Calculations on Al4 Fe5 W1 (P4/mmm) with r²SCAN yield a total magnetic moment per atom of 0.99 μB per atom. With r2SCAN+rVV10, we obtain for Co1 F8 Mg2 Zn1 (P-1) a total magnetic moment per atom of 0.25 μB per atom. Calculations on Cu8 Fe1 (I4/mmm) with HSE12 (remark: not the ground state) yield a total magnetic moment per atom of 0.39 μB per atom. Calculations on Ba1 Cr1 Nb1 O6 Sr1 (F-43m) with GGA-PBEsol (remark: not the ground state) yield a total magnetic moment per atom of 0.30 μB per atom.